Formula  Symmetry  Functional  Net moment [μB/atom]
MoO2(OH)2  Fmm2  r2SCAN+D4  0.00